DFT results

According to mTASK, Rb2HgSe (Fm-3m) has a calculated direct band gap of 3.884 eV.
At the PBEsol level, Ba₄P₂O (Cmce, orthorhombic) ((001) plane strained biaxially by -0.5%) shows a calculated band gap of 0.9 eV.
According to HSE03+SOC, MgSc₂Ir (P4/mmm, tetragonal) has a calculated band gap of 0.0 eV.
At the PET-OMAD-S (machine-learned potential) level, ditantalum silicide (I4/mcm, tetragonal) shows a lowest zone-center optical phonon frequency (negative if imaginary) of 97.12 cm-1.
According to LDA, ZrScRh₁₀ (C2/m, monoclinic) has a calculated band gap of 0.0 eV.
At the PBEsol level, HfTi₂Hg₃ (P4/mmm, tetragonal) shows an elastic tensor component C33 of 139.4 GPa, an elastic tensor component C44 of 83.04 GPa, a Voigt-Reuss-Hill Poisson ratio ν_VRH of 0.363, a longitudinal wave velocity of the polycrystalline aggregate of 3.710 km/s, a transverse wave speed cT in a polycrystalline solid of 1.721 km/s and a Debye temperature derived from elastic moduli of 217.1 K.
According to PBEsol, CaAgN (P42/mmc) has a compression modulus of 87 GPa.
According to MACE-MPA-0 (machine-learned potential), Mg₂CdZnSe₂S₂ (Amm2, orthorhombic) has a Hill-averaged shear modulus GH of 18.17 GPa, a polycrystalline Young's modulus (Hill) of 48.59 GPa, a highest zone-center phonon frequency of the computed cell of 316.3 cm-1, a mixing energy relative to Mg₂CdZnSe₄ and Mg₂CdZnS₄ in the Amm2 structure of 11.90 meV atom⁻¹, a Voigt-Reuss-Hill Poisson ratio ν_VRH of 0.337 and a longitudinal wave velocity of the polycrystalline aggregate of 4.465 km/s.
According to PBEsol, YPdSi₂ (R-3m, rhombohedral) has a lowest zone-center optical phonon frequency (negative if imaginary) of 136.8 cm-1, a ρab (phonon-limited, 300 K) of 20.16 micro-ohm cm, an e-ph resistivity at 300 K (I ∥ c) of 24.00 micro-ohm cm, a total EPC strength λ of 0.461 and a conduction-electron mean free path at 300 K of 7.763 nm.
At the PBEsol level, BaSr3S4 (P4/mmm) (remark: doubtful) shows a conduction-band effective mass of 0.42 mₑ.
According to HISS, PtNiGe₂Si₂ (R-3m, rhombohedral) (-1.2% [0001] uniaxial strain) has a mean atomic volume of 15 A^3/atom.
At the HSE06 level, L12 Fe3Ga (Pm-3m) (+1.5% shear strain between [001] and [110]) shows a lowest zone-center optical phonon frequency (negative if imaginary) of 190.2 cm-1.
At the PBEsol level, Cu₂AlBS₄ (I-4, tetragonal) (remark: without LO-TO splitting) shows an ω_max(Γ) of 619 cm-1.
According to PBEsol, PrTeF (P4/nmm) has a crystal density of 7.354 g/cc, a ⟨dNN⟩ of 2.758 angstrom, an a-axis length of 4.141 angstrom, a c-axis lattice parameter of 7.570 angstrom and an average Te-site bond length (13 nearest neighbors) of 3.403 angstrom.
At the r²SCAN+D3(BJ)-ATM level, Mg3Zn3GeO8 (C2/m) (remark: doubtful) shows an orientationally averaged effective hole mass (harmonic average) of 0.854 mₑ.
According to rVV10, ordered HfS₀.₅Se₁.₅ (Pm, monoclinic) has a lowest zone-center optical phonon frequency (negative if imaginary) of 53.14 cm-1.
At the HSEsol level, TiWCoPt (Pmmm, orthorhombic) shows a calculated band gap of 0.0 eV.
According to PET-MAD-S 1.6 (machine-learned potential), IrPTe (P2₁3, cubic) has a compression modulus of 145 GPa.
At the HSE06+D3(BJ) level, Cd₅HgS₆ (P1, triclinic) (remark: doubtful: it includes the strain energy of another functional's geometry) shows a mixing energy relative to HgS and CdS in the P3221 structure of 6.784 meV atom⁻¹.
According to SevenNet-l3i5 (machine-learned potential), MgPb2Sn2Te5 (Imm2) has a ΔEf of -0.4 eV per atom.
At the r2SCAN level, SrMg₂InGa (Fmm2, orthorhombic) shows a mean atomic volume of 26 A^3/atom.
At the r2SCAN level, Nb6PdAu (Pm-3) shows a mean atomic volume of 18 A^3/atom.
According to r²SCAN+SOC, Au3Cu5 (Cmmm) (at 3 GPa) has an electronic density of states near the Fermi level (within about 0.2 eV) of 0.281 states/eV per atom.
According to revTPSS, Al₅P₂As₂Sb (Imm2, orthorhombic) (remark: doubtful: it includes the strain energy of another functional's geometry) has a ΔEf of -0.4 eV per atom.